First-principles data

PET-OMat-S (machine-learned potential) gives neutral B in an interstitial position in WGeSi (space group I4mm) (27-atom cell, chemical potentials of the pure elements) an energy of formation of 2.81 eV. PBEsol gives a neutral vacant Nb site (7-fold site) in Nb$_5$Se$_4$ (space group I4/m) (supercell size: 27 atoms, chemical potential limit: Se-rich) an energy of formation of -0.98 eV. r2SCAN+D3(BJ) predicts that a neutral vacant Se site (next to 3 Ti) in SnTiS$_2$Se$_2$ (space group P3m1) (24-atom cell, chemical potentials of the pure elements) has an energy of formation of 2.28 eV. PBEsol predicts that a neutral vacant Hf site (site 1 of 2) in Hf$_2$Si$_3$C$_5$ (space group P3m1) (30-atom cell, chemical potentials of the pure elements) has an energy of formation of 7.80 eV. SevenNet-0 (machine-learned potential) gives a neutral vacant K site (4-fold site) in TaK$_3$O$_8$ (space group I$\bar{4}$2m) (24-atom cell, chemical potentials of the pure elements) an energy of formation of 3.34 eV. MACE-MPA-0 (machine-learned potential) gives a neutral Cd vacancy in CdZrN2 (space group R-3m) (28-atom cell, from the pure elements) an energy of formation of 0.79 eV. PBEsol predicts that a neutral vacant O site (site 3 of 3) in ordered Mg$_{0.8}$Zn$_{0.2}$O (space group R$\bar{3}$m) (40-atom cell, chemical potentials of the pure elements) has an energy of formation of 5.35 eV. r²SCAN predicts that a neutral As interstitial in In3As2Sb (space group I-4m2) (30-atom cell, from the pure elements) (remark: doubtful: it includes the strain energy of another functional's geometry) has an energy of formation of 2.62 eV.